the Ti4AuInC2 (11-20) surface in P-6m2, No. 187 (6.1-Å-thick slab) was studied in PET-OMat-S (machine-learned potential), where its surface energy equals 2.02 J m-2.
Within DFT-PBEsol, the LaAuAs (11-20) surface in P3m1, No. 156 (6.6-Å-thick slab) is found to have a D(E) averaged from about 0.2 eV below to about 0.2 eV above EF of 0.535 states/eV per atom.
the AgCu3 (101) surface in P4/nmm, No. 129 (8.0-Å-thick slab) was studied in vdW-DF3-opt2, where its work function φ equals 4.74 eV.
Within MVS, a substitutional Cd impurity at the Ga site (site 2 of 4) in ordered GaSe0.75S0.25 in P-6m2, No. 187 (Cd doping level: 12.5%) (remark: doubtful) is found to have a total magnetic moment per cell of 0.247 μ_B and a maximum local spin moment of 0.058 μ_B.
the Ti3AsSe3 (0001) surface in P63/m, No. 176 (8.8-Å-thick slab) was studied in PET-OMat-S (machine-learned potential), where its surface energy equals 0.80 J m-2.
Within DFT-r2SCAN, Ga substituting for Si (3-fold site) in ScRhNiSi3 in C2/m (1 in 24) is found to have a substitution energy of 0.18 eV.
Within DFT-r2SCAN, Cs2Cd2SPo2 in C2/m, No. 12 is found to have a directionally averaged hole effective mass (harmonic mean) of 0.442 m_e.
the ordered Sr3In0.5Al0.5 (100) surface in I4/mmm, No. 139 (11.4-Å-thick slab) was studied in DFT-HSE06, where its D(E) averaged from about 0.2 eV below to about 0.2 eV above EF equals 0.744 states/eV per atom.
A neutral missing Au atom in Fe2Pd5Au in Pbam, No. 55 (relative to the pure elements, supercell of 32 atoms) was studied in r²SCAN+rVV10 (remark: doubtful: it includes the strain energy of another functional's geometry), where its energy of formation equals 1.71 eV.
A (100) film of Rb2AuCuTe2 (~8 Å thick, indexed on the ordered crystal's axes, outermost Rb replaced by K) was studied in DFT-HSE06 (remark: doubtful), where its fraction of incident light absorbed by the unsupported film at 589 nm equals 1.165 %.
the Mo3Al8 (100) surface in C2/m, No. 12 (9.0-Å-thick slab) was studied in DFT (LDA) (remark: doubtful: it includes the strain energy of another functional's geometry), where its surface energy equals 2.47 J m-2.
Within DFT-PBEsol, a neutral Hf-on-Co antisite in HfCoIn5 in P4/mmm (28-atom cell, from the pure elements) is found to have an energy of formation of 1.73 eV.